{"compound": "Zn₄Al", "system": "(10-11) film, ~10 Å thick ({733} of the parent cubic lattice), outermost Zn replaced by Li", "method": "DFT-PBEsol", "mean NN distance [Å]": 2.629, "vertical distance between the top and bottom atoms [Å]": 9.618, "distance from a substituent to the closest unsubstituted atom of the slab [Å]": 2.689}
{"compound": "Rh5Ge3", "system": "(100) film, about 14 Å thick, with Pt for the outermost Rh", "method": "DFT-PBEsol", "mean NN distance [Å]": 2.446, "vertical distance between the top and bottom atoms [Å]": 12.22, "distance from a substituent to the closest unsubstituted atom of the slab [Å]": 2.433}
{"compound": "SrNiCuSi (112̄0)", "space_group": "P6̄m2", "system": "4.0-Å-thick slab", "method": "DFT-r2SCAN", "mean NN distance [Å]": 2.438, "film thickness t from the outermost nuclear positions [Å]": 2.489, "minimum interatomic distance [Å]": 2.190}
{"compound": "Pu₃Ga (311)", "space_group": "Pm3̄m", "system": "6.7-Å-thick slab", "method": "DFT-PBEsol", "remark": "not the ground state", "mean NN distance [Å]": 3.019, "film thickness t from the outermost nuclear positions [Å]": 5.453, "minimum interatomic distance [Å]": 2.991}
{"compound": "CaPd₂SiP (100)", "space_group": "I4mm", "system": "4.1-Å-thick slab", "method": "DFT-PBEsol", "mean NN distance [Å]": 2.413, "film thickness t from the outermost nuclear positions [Å]": 2.733, "minimum interatomic distance [Å]": 2.297}
{"compound": "TaRuGe (112̄0)", "space_group": "P6̄m2", "system": "10.6-Å-thick slab", "method": "DFT-r2SCAN", "mean NN distance [Å]": 2.562, "film thickness t from the outermost nuclear positions [Å]": 9.034, "minimum interatomic distance [Å]": 2.403}
{"compound": "NaCl-type PuAs (001)", "system": "11.5-Å-thick slab", "method": "DFT-PBEsol", "mean NN distance [Å]": 2.847, "film thickness t from the outermost nuclear positions [Å]": 8.732, "minimum interatomic distance [Å]": 2.823}
{"compound": "Mg₂TiAu₃ (101)", "space_group": "P4/mmm", "system": "6.0-Å-thick slab", "method": "DFT-r2SCAN", "mean NN distance [Å]": 2.737, "film thickness t from the outermost nuclear positions [Å]": 5.381, "minimum interatomic distance [Å]": 2.702}
{"compound": "IrCoPtAl (110)", "space_group": "P4mm", "system": "5.9-Å-thick slab", "method": "DFT-r2SCAN", "mean NN distance [Å]": 2.529, "film thickness t from the outermost nuclear positions [Å]": 4.368, "minimum interatomic distance [Å]": 2.477}
{"compound": "Pd₂Au₃In₂", "system": "(100) film, thickness ≈ 9 Å, indices referred to the ordered cell, Cu substituted for the outermost Pd", "method": "DFT-PBEsol", "mean NN distance [Å]": 2.637, "vertical distance between the top and bottom atoms [Å]": 6.527, "distance from a substituent to the closest unsubstituted atom of the slab [Å]": 2.508}
{"compound": "Mg₂Ag₃In (112̄0)", "space_group": "P3̄m1", "system": "4.7-Å-thick slab", "method": "DFT-r2SCAN", "mean NN distance [Å]": 2.833, "film thickness t from the outermost nuclear positions [Å]": 2.641, "minimum interatomic distance [Å]": 2.819}
{"compound": "SrAu₂Sn₂ (010)", "space_group": "P2₁/m", "system": "9.2-Å-thick slab", "method": "DFT-r2SCAN", "mean NN distance [Å]": 2.846, "film thickness t from the outermost nuclear positions [Å]": 7.893, "minimum interatomic distance [Å]": 2.709}